Simulation summary

An As substitutional on P (As_P) in tetragonal FePdP in P4/nmm (1 in every 8 substituted) was studied in HSE06 (remark: doubtful: the cells may be in different spin or electronic states, so their differences needn't come from the stated change), where its electronic DOS in a window of about ±0.4 eV centered on the Fermi energy equals 0.367 states/eV per atom.
Within LDA, neutral Cu in an interstitial position (Cu_i) in trigonal TlMnVCl6 in P312 (27-site supercell) is found to have an electronic DOS in a window of about ±0.4 eV centered on the Fermi energy of 0.427 states/eV per atom, a spin polarization near the Fermi level of 99.42 %, a M_tot per cell of 22 μ_B and a maximum atom-resolved spin moment of 4.466 μ_B.
Within SG4, orthorhombic CeCoIrB2C in F222 is found to have an electronic DOS in a window of about ±0.4 eV centered on the Fermi energy of 1.006 states/eV per atom and a mixing enthalpy with respect to I4/mmm CeIr2B2C and I4/mmm CeCo2B2C of -23.01 meV/atom.
Within SG4, an Ag substitutional on Zn (Ag_Zn) in cubic MgNi4Zn in F-43m (1 in every 4 substituted) is found to have an electronic DOS in a window of about ±0.4 eV centered on the Fermi energy of 0.945 states/eV per atom.
Within r²SCAN, L12 ScGa3 in Pm-3m (remark: doubtful) is found to have an electronic DOS in a window of about ±0.4 eV centered on the Fermi energy of 0.322 states/eV per atom.
Pb substituting for Sn in SnZnCrSe4 in Imma (1 in 4) was studied in LDA, where its electronic DOS in a window of about ±0.4 eV centered on the Fermi energy equals 0.309 states/eV per atom, its spin polarization near the Fermi level equals 35.06 %, its M_tot per cell equals 11.9 μ_B and its maximum atom-resolved spin moment equals 3.368 μ_B.
A neutral vacancy on the Te sublattice (V_Te) (5-fold site) in monoclinic Nb2Te3 in P21/m (30-site supercell) was studied in PBEsol (remark: doubtful: it relaxed to a cell whose proportions differ from the given one's by over 8%), where its electronic DOS in a window of about ±0.4 eV centered on the Fermi energy equals 0.525 states/eV per atom.
Within r²SCAN, BaAgO2 in P4/mmm is found to have an electronic DOS in a window of about ±0.4 eV centered on the Fermi energy of 0.172 states/eV per atom.
Within PBEsol, hexagonal Hf5Si3 in P63/mcm is found to have an electronic DOS in a window of about ±0.4 eV centered on the Fermi energy of 0.485 states/eV per atom.
Within r²SCAN, neutral C in an interstitial position (C_i) in monoclinic Ba4AgGe in C2/c (24-site supercell) (remark: doubtful: the average over energy may be far from the value at the Fermi level itself, and can even change the other way) is found to have an electronic DOS in a window of about ±0.4 eV centered on the Fermi energy of 0.834 states/eV per atom.
orthorhombic Zr3Pt3Zn2Ga in Amm2 was studied in r²SCAN, where its electronic DOS in a window of about ±0.4 eV centered on the Fermi energy equals 0.521 states/eV per atom.
cubic ScZr3S in Pm-3m was studied in AM05, where its electronic DOS in a window of about ±0.4 eV centered on the Fermi energy equals 0.917 states/eV per atom.